{"formula": "BaSr3Cd4Bi4S2", "sg": "Amm2", "xc": "AM05", "theoretical band gap [eV]": 0.00}
{"formula": "ordered Ta3W0.5Mo0.5", "sg": "I4/mmm, #139", "case": "biaxially strained by +1% in the (110) plane, cell otherwise fixed", "xc": "TM", "theoretical band gap [eV]": 0.00}
{"formula": "calcium lanthanum palladium silicide (CaLaPd2Si4)", "sg": "Amm2, #38", "xc": "r2SCAN meta-GGA", "theoretical band gap [eV]": 0.00}
{"formula": "SrMnBi2", "sg": "I-4m2", "case": "at 3 GPa", "xc": "PBEsol+DMFT", "theoretical band gap [eV]": 0.00}
{"formula": "Sc5OsPd4 intermetallic", "sg": "P4/mmm, #123", "xc": "HSE06 hybrid DFT", "theoretical band gap [eV]": 0.00}
{"formula": "Ca2IrNi3P4", "sg": "P-4m2", "case": "at 8 GPa", "xc": "r2SCAN meta-GGA", "theoretical band gap [eV]": 0.00}
{"formula": "AsAu2Cs4P", "sg": "Amm2, #38", "case": "-2.4% [100] uniaxial strain, lateral dimensions fixed", "xc": "M06", "theoretical band gap [eV]": 2.05}
{"formula": "silver indium fluoride (AgIn2F7)", "sg": "R-3m, #166", "case": "-0.75% [0001] uniaxial strain", "xc": "HSE06 hybrid DFT", "theoretical band gap [eV]": 2.82}